Relaxed structures from a DFT study of an SnS-type monolayer of SnSiSe2 (Si and Se above, Sn and Se below)

They can include metastable forms, forms that only their symmetry keeps from distorting, and reference structures, such as a clean host or a free molecule. Many lattices were held, and may come from another functional.

A free-standing sheet (2 Se, 1 Si and 1 Sn atoms), relaxed in r2SCAN+rVV10 with the lattice free:
4
Lattice="4.8249 0 0 0 3.7822 0 0 0 17" pbc="T T F"
Sn 2.929 1.891 7.118
Se 0.017 0 7.505
Se 2.196 1.891 9.737
Si 0.56 0 9.883

A free-standing sheet (2 Se, 1 Si and 1 Sn atoms), relaxed in r2SCAN+rVV10:
4
Lattice="4.8249 0 0 0 3.7822 0 0 0 17" pbc="T T F"
Sn 2.632 1.891 7.28
Se 0.219 0 7.365
Si 0.219 0 9.709
Se 2.632 1.891 9.888

A free-standing sheet (2 Se, 1 Si and 1 Sn atoms), relaxed in r2SCAN+rVV10:
4
Lattice="4.8249 0 0 0 3.7822 0 0 0 17" pbc="T T F"
Sn 2.929 1.891 7.097
Se 0.017 0 7.483
Se 2.196 1.892 9.717
Si 0.56 3.782 9.861

A free-standing sheet (2 Se, 1 Si and 1 Sn atoms), relaxed in r2SCAN+rVV10:
4
Lattice="4.8249 0 0 0 3.7822 0 0 0 17" pbc="T T F"
Sn 2.143 1.891 7.044
Se 0.207 0 7.538
Se 2.514 1.891 9.722
Si 0.838 0 9.937

A free-standing sheet (2 Se, 1 Si and 1 Sn atoms), relaxed in r2SCAN+rVV10:
4
Lattice="4.8249 0 0 0 3.7822 0 0 0 17" pbc="T T F"
Se 1.268 0 6.921
Sn 3.007 1.891 7.984
Si 0.128 0 8.985
Se 1.299 1.891 10.111

A free-standing sheet (2 Se, 1 Si and 1 Sn atoms), relaxed in r2SCAN+rVV10 with the lattice free:
4
Lattice="4.1214 0 0 0 4.1214 0 0 0 17" pbc="T T F"
Sn 2.248 2.061 7.178
Se 0.187 0 7.416
Si 0.187 0 9.804
Se 2.248 2.061 9.843

A free-standing sheet (2 Se, 1 Si and 1 Sn atoms), relaxed in r2SCAN+rVV10 with the lattice free:
4
Lattice="4.1748 0.0225 0 0.0225 4.1748 0 0 0 17" pbc="T T F"
Sn 2.351 2.163 7.163
Se 0.149 4.112 7.429
Si 0.368 0.179 9.824
Se 2.112 1.923 9.826

A free-standing sheet (2 Se, 1 Si and 1 Sn atoms), relaxed in r2SCAN+rVV10:
4
Lattice="4.8249 0 0 0 3.7822 0 0 0 17" pbc="T T F"
Sn 2.632 1.958 7.272
Se 0.219 3.757 7.385
Si 0.219 0.267 9.724
Se 2.632 1.583 9.861

A free-standing sheet (2 Se, 1 Si and 1 Sn atoms), relaxed in r2SCAN+rVV10 while held at one point of the path of reversal:
4
Lattice="4.8249 0 0 0 3.7822 0 0 0 17" pbc="T T F"
Sn 1.993 1.891 6.989
Se 0.168 0 7.614
Se 2.632 1.892 9.644
Si 0.909 3.781 9.969

A free-standing sheet (2 Se, 1 Si and 1 Sn atoms), relaxed in r2SCAN+rVV10:
4
Lattice="4.8249 0 0 0 3.7822 0 0 0 17" pbc="T T F"
Sn 2.336 1.891 7.117
Se 0.422 0 7.505
Se 3.067 1.891 9.737
Si 4.703 0 9.883

A free-standing sheet (2 Se, 1 Si and 1 Sn atoms), relaxed in r2SCAN with the lattice free:
4
Lattice="4.9487 0 0 0 3.774 0 0 0 17" pbc="T T F"
Sn 3.035 1.887 7.063
Se 4.946 0 7.451
Se 2.224 1.887 9.666
Si 0.591 0 9.821

A free-standing sheet (2 Se, 1 Si and 1 Sn atoms), relaxed in r2SCAN:
4
Lattice="4.9487 0 0 0 3.774 0 0 0 17" pbc="T T F"
Sn 2.699 1.887 7.296
Se 0.225 0 7.359
Si 0.225 0 9.688
Se 2.699 1.887 9.89

A free-standing sheet (2 Se, 1 Si and 1 Sn atoms), relaxed in r2SCAN:
4
Lattice="4.9487 0 0 0 3.774 0 0 0 17" pbc="T T F"
Sn 3.035 1.887 7.101
Se 4.947 0 7.487
Se 2.224 1.887 9.704
Si 0.591 3.773 9.857

A free-standing sheet (2 Se, 1 Si and 1 Sn atoms), relaxed in r2SCAN:
4
Lattice="4.9487 0 0 0 3.774 0 0 0 17" pbc="T T F"
Sn 2.157 1.887 7.04
Se 0.236 0 7.536
Se 2.564 1.887 9.719
Si 0.891 0 9.938

A free-standing sheet (2 Se, 1 Si and 1 Sn atoms), relaxed in r2SCAN:
4
Lattice="4.9487 0 0 0 3.774 0 0 0 17" pbc="T T F"
Se 1.311 0 6.931
Sn 3.069 1.887 7.991
Si 0.145 0 8.977
Se 1.323 1.887 10.101

A free-standing sheet (2 Se, 1 Si and 1 Sn atoms), relaxed in r2SCAN with the lattice free:
4
Lattice="4.1397 0 0 0 4.1397 0 0 0 17" pbc="T T F"
Sn 2.258 2.07 7.186
Se 0.188 0 7.405
Si 0.188 0 9.793
Se 2.258 2.07 9.848

A free-standing sheet (2 Se, 1 Si and 1 Sn atoms), relaxed in r2SCAN with the lattice free:
4
Lattice="4.2 0.0248 0 0.0248 4.2 0 0 0 17" pbc="T T F"
Sn 2.375 2.185 7.169
Se 0.15 4.135 7.422
Si 0.374 0.184 9.815
Se 2.115 1.925 9.826

A free-standing sheet (2 Se, 1 Si and 1 Sn atoms), relaxed in r2SCAN:
4
Lattice="4.9487 0 0 0 3.774 0 0 0 17" pbc="T T F"
Sn 2.699 1.983 7.295
Se 0.225 3.753 7.384
Si 0.225 0.311 9.703
Se 2.699 1.501 9.851

A free-standing sheet (2 Se, 1 Si and 1 Sn atoms), relaxed in r2SCAN while held at one point of the path of reversal:
4
Lattice="4.9487 0 0 0 3.774 0 0 0 17" pbc="T T F"
Sn 2.004 1.887 6.986
Se 0.188 0 7.621
Se 2.685 1.887 9.635
Si 0.972 3.773 9.972

A free-standing sheet (2 Se, 1 Si and 1 Sn atoms), relaxed in r2SCAN:
4
Lattice="4.9487 0 0 0 3.774 0 0 0 17" pbc="T T F"
Sn 2.364 1.887 7.121
Se 0.452 0 7.509
Se 3.174 1.887 9.724
Si 4.807 0 9.879

A free-standing sheet (2 Se, 1 Si and 1 Sn atoms), relaxed in PBEsol with the lattice free:
4
Lattice="4.3069 0 0 0 3.9719 0 0 0 17" pbc="T T F"
Sn 2.451 1.986 7.147
Se 0.116 0 7.316
Si 0.433 0 9.727
Se 2.09 1.986 9.809

A free-standing sheet (2 Se, 1 Si and 1 Sn atoms), relaxed in PBEsol:
4
Lattice="4.3069 0 0 0 3.9719 0 0 0 17" pbc="T T F"
Sn 2.349 1.986 7.215
Se 0.196 0 7.307
Si 0.196 0 9.704
Se 2.349 1.986 9.861

A free-standing sheet (2 Se, 1 Si and 1 Sn atoms), relaxed in PBEsol:
4
Lattice="4.3069 0 0 0 3.9719 0 0 0 17" pbc="T T F"
Sn 2.451 1.986 7.169
Se 0.116 0 7.338
Si 0.434 0 9.749
Se 2.089 1.986 9.831

A free-standing sheet (2 Se, 1 Si and 1 Sn atoms), relaxed in PBEsol:
4
Lattice="4.3069 0 0 0 3.9719 0 0 0 17" pbc="T T F"
Se 1.105 0 6.874
Sn 2.725 1.986 7.937
Si 0.082 0 9.04
Se 1.178 1.986 10.15

A free-standing sheet (2 Se, 1 Si and 1 Sn atoms), relaxed in PBEsol with the lattice free:
4
Lattice="4.0844 0 0 0 4.0844 0 0 0 17" pbc="T T F"
Sn 2.228 2.042 7.198
Se 0.186 0 7.312
Si 0.186 0 9.717
Se 2.228 2.042 9.859

A free-standing sheet (2 Se, 1 Si and 1 Sn atoms), relaxed in PBEsol with the lattice free:
4
Lattice="4.1202 0.0188 0 0.0188 4.1202 0 0 0 17" pbc="T T F"
Sn 2.291 2.105 7.186
Se 0.162 4.077 7.319
Si 0.341 0.154 9.73
Se 2.113 1.926 9.852

A free-standing sheet (2 Se, 1 Si and 1 Sn atoms), relaxed in PBEsol:
4
Lattice="4.3069 0 0 0 3.9719 0 0 0 17" pbc="T T F"
Sn 2.349 2.025 7.2
Se 0.196 3.924 7.317
Si 0.196 0.204 9.718
Se 2.349 1.791 9.852

A free-standing sheet (2 Se, 1 Si and 1 Sn atoms), relaxed in PBEsol while held at one point of the path of reversal:
4
Lattice="4.3069 0 0 0 3.9719 0 0 0 17" pbc="T T F"
Sn 2.301 1.986 7.192
Se 0.152 0 7.321
Si 0.373 0 9.723
Se 2.263 1.986 9.85

A free-standing sheet (2 Se, 1 Si and 1 Sn atoms), relaxed in PBEsol while held at one point of the path of reversal:
4
Lattice="4.3069 0 0 0 3.9719 0 0 0 17" pbc="T T F"
Sn 2.34 1.961 7.186
Se 0.156 0.033 7.309
Si 0.344 3.835 9.714
Se 2.251 2.114 9.844

A free-standing sheet (2 Se, 1 Si and 1 Sn atoms), relaxed in PBEsol:
4
Lattice="4.3069 0 0 0 3.9719 0 0 0 17" pbc="T T F"
Sn 2.247 1.986 7.169
Se 0.276 0 7.338
Si 4.265 0 9.748
Se 2.609 1.986 9.831

A free-standing sheet (2 Se, 1 Si and 1 Sn atoms), relaxed in LDA with the lattice free:
4
Lattice="4.2462 0 0 0 3.9507 0 0 0 17" pbc="T T F"
Sn 2.41 1.975 7.145
Se 0.116 0 7.328
Si 0.418 0 9.729
Se 2.074 1.975 9.798

A free-standing sheet (2 Se, 1 Si and 1 Sn atoms), relaxed in LDA:
4
Lattice="4.2462 0 0 0 3.9507 0 0 0 17" pbc="T T F"
Sn 2.316 1.975 7.215
Se 0.193 0 7.328
Si 0.193 0 9.718
Se 2.316 1.975 9.853

A free-standing sheet (2 Se, 1 Si and 1 Sn atoms), relaxed in LDA:
4
Lattice="4.2462 0 0 0 3.9507 0 0 0 17" pbc="T T F"
Sn 2.41 1.975 7.173
Se 0.116 0 7.356
Si 0.419 0 9.757
Se 2.074 1.975 9.827

A free-standing sheet (2 Se, 1 Si and 1 Sn atoms), relaxed in LDA:
4
Lattice="4.2462 0 0 0 3.9507 0 0 0 17" pbc="T T F"
Se 1.08 0 6.886
Sn 2.693 1.975 7.921
Si 0.069 0 9.054
Se 1.176 1.975 10.139

A free-standing sheet (2 Se, 1 Si and 1 Sn atoms), relaxed in LDA with the lattice free:
4
Lattice="4.0525 0 0 0 4.0525 0 0 0 17" pbc="T T F"
Sn 2.21 2.026 7.2
Se 0.184 0 7.333
Si 0.184 0 9.729
Se 2.21 2.026 9.852

A free-standing sheet (2 Se, 1 Si and 1 Sn atoms), relaxed in LDA with the lattice free:
4
Lattice="4.0828 0.0165 0 0.0165 4.0828 0 0 0 17" pbc="T T F"
Sn 2.269 2.084 7.189
Se 0.158 4.04 7.339
Si 0.331 0.146 9.741
Se 2.1 1.915 9.845

A free-standing sheet (2 Se, 1 Si and 1 Sn atoms), relaxed in LDA:
4
Lattice="4.2462 0 0 0 3.9507 0 0 0 17" pbc="T T F"
Sn 2.316 2.013 7.2
Se 0.193 3.901 7.338
Si 0.193 0.193 9.731
Se 2.316 1.794 9.845

A free-standing sheet (2 Se, 1 Si and 1 Sn atoms), relaxed in LDA while held at one point of the path of reversal:
4
Lattice="4.2462 0 0 0 3.9507 0 0 0 17" pbc="T T F"
Sn 2.291 1.975 7.196
Se 0.148 0 7.339
Si 0.354 0 9.734
Se 2.225 1.975 9.845

A free-standing sheet (2 Se, 1 Si and 1 Sn atoms), relaxed in LDA while held at one point of the path of reversal:
4
Lattice="4.2462 0 0 0 3.9507 0 0 0 17" pbc="T T F"
Sn 2.317 1.953 7.189
Se 0.152 0.033 7.33
Si 0.334 3.826 9.726
Se 2.216 2.089 9.839

A free-standing sheet (2 Se, 1 Si and 1 Sn atoms), relaxed in LDA:
4
Lattice="4.2462 0 0 0 3.9507 0 0 0 17" pbc="T T F"
Sn 2.222 1.975 7.173
Se 0.27 0 7.356
Si 4.214 0 9.757
Se 2.559 1.975 9.827

A free-standing sheet (8 Se, 4 Si and 4 Sn atoms), loosely relaxed in r2SCAN+rVV10:
16
Lattice="9.6498 0 0 0 7.5645 0 0 0 17" pbc="T T F"
Sn 7.841 2.306 6.8
Se 4.262 3.587 6.794
Sn 3.017 6.089 6.8
Se 9.087 7.37 6.794
Se 0.596 3.553 7.53
Se 5.421 7.336 7.53
Sn 1.923 1.239 8.175
Sn 6.748 5.022 8.175
Si 9.235 0.263 9.038
Si 4.41 4.046 9.038
Se 7.513 1.842 9.546
Se 2.688 5.625 9.546
Si 5.535 0.377 9.88
Si 0.71 4.159 9.88
Se 3.837 2.155 10.244
Se 8.662 5.938 10.244

A free-standing sheet (8 Se, 4 Si and 4 Sn atoms), loosely relaxed in r2SCAN+rVV10:
16
Lattice="9.6498 0 0 0 7.5645 0 0 0 17" pbc="T T F"
Sn 2.82 1.839 6.828
Sn 7.645 5.622 6.828
Se 8.989 0.506 6.862
Se 4.164 4.288 6.862
Se 5.045 0.294 7.532
Se 0.22 4.077 7.532
Sn 6.911 2.249 7.91
Sn 2.087 6.031 7.909
Si 0.199 0.203 9.053
Si 5.023 3.986 9.053
Se 2.051 1.767 9.449
Se 6.876 5.549 9.449
Si 0.321 3.489 9.913
Si 5.145 7.272 9.912
Se 8.253 1.639 10.2
Se 3.428 5.422 10.2
